| Compound | Space group | Case | Method | Remark | Result |
|---|---|---|---|---|---|
| rhombohedral SnZrMg₂O₆ | R3, no. 146 | point defect Va_Mg⁰ (site 1 of 2), 40-atom cell, μi = μi(pure element) | r²SCAN | - | defect formation enthalpy ΔHf 9.61 eV |
| tetragonal AlNiTi₂ | I4/mmm, no. 139 | point defect Al_Ni⁰, 32-atom simulation cell | r²SCAN | - | average displacement of first-nearest-neighbor atoms away from the defect site 0.085 Å; largest displacement of a host atom 0.093 Å |
| tetragonal Cu₂Ag₃ | I4/mmm, no. 139 | (110) facet, 5.9 Å thick film | HSE06 | - | theoretical VBM–CBM gap 0.00 eV |
| orthorhombic Au₄FBr₃ | Cmm2, no. 35 | point defect Va_Au⁰ (next to 1 F), 32-atom cell, μi = μi(pure element) | rev-vdW-DF2 | doubtful: it includes the strain energy of another functional's geometry | defect formation enthalpy ΔHf -0.27 eV |
| tetragonal Bi₂CuTi₄ | I4/mcm, no. 140 | (101) facet, 10.9 Å thick film | r²SCAN | - | mean nearest-neighbour (NN) spacing 2.619 Å; slab thickness d between the centres of the outermost atoms 9.915 Å; shortest nearest-neighbor distance 2.387 Å |
| tetragonal FeHfGe | I4/mmm, no. 139 | (100) facet, 3.7 Å thick film | PBEsol | - | WF 4.40 eV |
| orthorhombic SiSO | I2₁2₁2₁, no. 24 | - | revTPSS | doubtful: the cell and its end members may not have kept one structure | SiS₂–SiO₂ mixing energy (I4̄2d endmembers as reference) 94.67 meV per atom |
| La2PtSi2 | C2/m | (010) surface, 4.3 Å film | SevenNet-0 (machine-learned potential) | - | surface energy per unit area 0.92 J m⁻² |
| triclinic CuCsAs | P1̄, no. 2 | - | HSE06 | - | theoretical VBM–CBM gap 0.00 eV |
| orthorhombic CdCa₂AsSb | Cmc2₁, no. 36 | point defect Cu_Cd, 1-in-6 replacement | PBEsol | doubtful | substitutional energy 0.65 eV |
| rhombohedral InZnRhSr | R3m, no. 160 | point defect Au_Rh, 1-in-8 replacement | HSE06 | - | mean density of states in a window of roughly ±0.4 eV centred on EF 0.462 states/eV per atom |
| rhombohedral ordered InP₀.₈₇₅Sb₀.₁₂₅ | R3m, no. 160 | point defect Cuᵢ⁰, 48-atom cell, μi = μi(pure element) | r2SCAN+rVV10 | doubtful: it includes the strain energy of another functional's geometry | defect formation enthalpy ΔHf 1.67 eV |
| tetragonal Sn₂CuPdLa | P4/nmm, no. 129 | (100) facet, 4.5 Å thick film | HSE06 | - | theoretical VBM–CBM gap 0.00 eV |
| FeCo2PtNi4 | P4mm | neutral Ni-on-Pt antisite, 32-atom cell, from the pure elements | PET-OMat-S (machine-learned potential) | - | defect formation enthalpy ΔHf 0.35 eV |
| trigonal Al₂Cu₃Ti₅ | P3m1, no. 156 | point defect Va_Cu⁰ (site 3 of 3), 40-atom simulation cell | SG4 | - | mean density of states in a window of roughly ±0.4 eV centred on EF 0.892 states/eV per atom |
| In2Sb4Te9 | Cm | sheet, 1 layer | r2SCAN+D4 | - | theoretical VBM–CBM gap 0.66 eV |
| orthorhombic AlPdPt₂ | Fmmm, no. 69 | point defect Ge_Al, 1-in-8 replacement | r²SCAN | - | length of lattice vector a 7.654 Å; lattice parameter b 7.717 Å; lattice parameter c 7.971 Å; average bond length at the dopant site (12 nearest neighbors) 2.769 Å; ΔV_atom/V_atom 0.352 % |
| tetragonal In₂Pd₉Sb | P4/mmm, no. 123 | point defect Ag_In, 1-in-8 replacement | r²SCAN | doubtful | substitutional energy 1.92 eV |
| tetragonal Al₂NiRu | P4/mmm, no. 123 | - | r²SCAN | - | cell volume per atom 12.5 Å³/atom |
| monoclinic Pt₃Pd₃Ge₈ | P2/m, no. 10 | - | PBEsol | - | E_form -0.37 eV per atom |
| cubic PtGa₂In₆O₈ | Fm3̄m, no. 225 | - | SevenNet-l3i5 (machine-learned potential) | - | cell volume per atom 15.4 Å³/atom |
| Sr4Al3Ga3 | Amm2 | - | r²SCAN | - | Debye temperature from elastic constants 295.0 K |
| Zr3Ta2WC6 | P1 | - | HSE06 | - | mean density of states in a window of roughly ±0.4 eV centred on EF 0.249 states/eV per atom |
| tetragonal RhTaZr₂ | P4/mmm, no. 123 | point defect Hf_Ta, 1-in-8 replacement | r²SCAN | - | mean density of states in a window of roughly ±0.4 eV centred on EF 0.838 states/eV per atom |